Calculated properties

Within DFT-HSE06, the TaCo₃ (0001) surface (P6₃/mmc) (film 6.2 angstroms in thickness) (remark: doubtful: it includes the strain energy of another functional's geometry) is found to have a surface formation energy of 1.17 J/m^2.

Within HISS, the SrAg₂Te₂ (001) surface (C2/c) (film 10.1 angstroms in thickness) is found to have an ionization potential (IP) of 5.43 eV.

Within PBEsol+D3, the La₂OS₂ (010) surface (Cmc2₁) (film 22.9 angstroms in thickness) is found to have an EA of 2.66 eV.

Within PET-OMat-S (machine-learned potential), Ti₆CoRu₇Al₂ (C2) is found to have a polycrystalline shear wave velocity of 3.549 km s⁻¹ and an elastic Debye temperature θD of 486.4 K.

HfNb₃Ag₄Ge₈ (I4mm) was studied in DFT-PBEsol, where its DOS near EF (about ±0.4 eV) equals 0.297 states/eV per atom and its ΔH_mix relative to HfAgGe₂ (P4/nmm) and NbAgGe₂ (P4/nmm) equals -1.031 meV/atom.

the Ir₃Rh₅ (110) surface (P4/mmm) (film 9.5 angstroms in thickness) was studied in optB88-vdW, where its computed band gap equals 0.00 eV.

Manganese replacing nickel (site 2 of 5) in Ni₁₂Sn₃Sb (P4/mmm) (4.17% Mn-doped) was studied in DFT-r2SCAN, where its unit-cell edge length a equals 3.711 Å, its c lattice constant equals 14.72 Å, its ⟨d⟩ from the doped site to its 12 NNs equals 2.627 Å and its per-atom volume change ΔV/V0 equals 1.020 %.

Within DFT-HSE06, a (110) film of SrTl (approximately 8 Å thick) is found to have a WF of 3.24 eV.